Computed values

Formula & Symmetry & Theory & Result \\
\hline
YAgO & P4/nmm & r²SCAN & principal EFG component V_zz at the Ag site 8.41 ×10²¹ V/m²; η_Q(Ag) 0.00; principal EFG component V_zz at the Y site 2.95 ×10²¹ V/m²; η_Q(Y) 0.00; principal EFG component V_zz at the O site 1.18 ×10²¹ V/m²; η_Q(O) 0.00 \\
La8Ge3AsTe4 & R-3m, #166 & r2SCAN+rVV10 & principal EFG component V_zz at the Ge site 1.25 ×10²¹ V/m²; η_Q(Ge) 0.26; Ge NQCC (absolute value) 5.94 MHz; position of the highest-frequency peak in the germanium NQR spectrum 0.985 MHz; principal EFG component V_zz at the As site 1.44 ×10²¹ V/m²; η_Q(As) 0.00 \\
intermetallic V3W3Al2 & R32, #155 & r²SCAN & principal EFG component V_zz at the V site -0.74 ×10²¹ V/m²; η_Q(V) 0.28; V NQCC (absolute value) 0.934 MHz; position of the highest-frequency peak in the vanadium NQR spectrum 0.198 MHz; principal EFG component V_zz at the W site 26.8 ×10²¹ V/m²; η_Q(W) 0.23 \\
zinc zirconium niobium oxide (ZnZrNb2O8) & P2, #3 & r²SCAN & principal EFG component V_zz at the Zn site 3.23 ×10²¹ V/m²; η_Q(Zn) 0.55; Zn NQCC (absolute value) 9.54 MHz; position of the highest-frequency peak in the zinc NQR spectrum 2.72 MHz; principal EFG component V_zz at the Zr site 5.73 ×10²¹ V/m²; η_Q(Zr) 0.26 \\